First-principles data

crystal & symmetry & case & functional & remark & result \\
\hline
cubic perovskite strontium titanium trioxide & - & - & PET-OMat-S (machine-learned potential) & - & lowest Γ-point phonon frequency excluding acoustic modes (imaginary reported as negative) -129.2 cm-1 \\
Hg$_2$Ta$_2$O$_7$ pyrochlore & - & - & DFT-PBEsol & - & Hill shear modulus 76.42 GPa; isotropic Young's modulus in the Voigt–Reuss–Hill (VRH) scheme 199.2 GPa; C$_{11}$ 260.2 GPa; C$_{12}$ 122.8 GPa; C$_{44}$ 82.03 GPa \\
CdCoF4 & Cmmm & spins alternating (110) planes & DFT-PBEsol & - & cell volume per atom 13.3 Å3/atom \\
TaNbCN & Cm, #8 & uniaxial [100] strain of +2.4%, laterally clamped & PET-MAD-S 1.6 (machine-learned potential) & - & energy difference ΔE with respect to the unstrained lattice 9.118 meV per atom; stress along the uniaxial loading direction (positive for tension) 10.78 GPa \\
chromic bromide & - & isolated sheet, isotropic in-plane strain of +1% & r2SCAN+rVV10 & - & largest single-site spin moment (m$_{max}$) 3.017 Bohr magnetons \\
Na$_2$La$_2$Si$_3$O$_{10}$ & I4/mmm, #139 & -2.4% biaxial strain parallel to (001) & PET-OMAD-S (machine-learned potential) & - & energy difference ΔE with respect to the unstrained lattice 6.428 meV per atom; average in-plane stress (σ$_{xx}$ + σ$_{yy}$)/2 (tensile > 0) -5.446 GPa \\
HfPtS4 & P2/m & -1.5% uniaxial strain along [100] & PBE+D3(BJ) & - & harmonic mean of the directional hole effective masses 0.559 m₀; energy difference ΔE with respect to the unstrained lattice 0.638 meV per atom; stress along the uniaxial loading direction (positive for tension) -0.610 GPa \\
CaSn$_2$AsBi & P3m1, #156 & - & PET-OMAD-S (machine-learned potential) & without LO-TO splitting & highest phonon wavenumber at q = 0 (without LO–TO splitting) 152 cm-1 \\
MgCdZn$_2$O$_4$ & Pm, #6 & - & WC & - & cell volume per atom 12.9 Å3/atom \\
lanthanum scandium oxide & P3m1, #156 & - & DFT-PBE & without LO-TO splitting & highest phonon wavenumber at q = 0 (without LO–TO splitting) 566 cm-1 \\
WO3 & Pm-3m & +2% uniaxial strain along [001] & MACE-MPA-0 (machine-learned potential) & - & lowest Γ-point phonon frequency excluding acoustic modes (imaginary reported as negative) -229.9 cm-1 \\
HfTi$_2$TaSi$_4$ & Pmmm, #47 & - & DFT-r2SCAN & - & density of electronic states g(E) within roughly 0.2 eV on either side of the Fermi level 0.534 states/eV per atom \\
ordered Sn$_{1.5}$Si$_{0.5}$C & P3m1, #156 & - & rVV10 & - & unit-cell parameter a 3.312 Å; c-axis lattice parameter 12.47 Å; calculated density 5.722 g/cm^3; mean nearest-neighbor separation 2.156 Å; smallest first-neighbour distance of silicon 2.054 Å; longest Si bond length in the first coordination shell 2.054 Å \\
barium ferroniobate & P4/mmm, #123 & -3% biaxial strain parallel to (001) & PET-OMat-S (machine-learned potential) & not the ground state & cell volume per atom 13.5 Å3/atom \\
Pd$_5$CoSi$_2$Ge & Amm2, #38 & -1% [100] uniaxial strain & PET-OMat-S (machine-learned potential) & - & cell volume per atom 14.2 Å3/atom \\
Bi$_3$Sb & Pm, #6 & - & DFT-PBEsol & - & bulk modulus K 40 GPa \\